When a surface Si atom (bonded to 3 Co and 3 Si, and to O of the adsorbate; 0.1 Å below the adsorbate-free surface's top heavy atom) beside intact adsorbed MeOH on adsorbate-free (111) surface of CoSi₂ with Si/Co/Si as its top three atomic layers (surface coverage 0.91 nm⁻²) is calculated with r2SCAN+rVV10, the shortest bond length Si-Co is 2.26 Å, the longest bond length Si-Co is 2.27 Å, the shortest bond length Si-Si is 2.55 Å, the longest bond length Si-Si is 2.59 Å and the bond length Si-O (to the adsorbate) is 1.91 Å.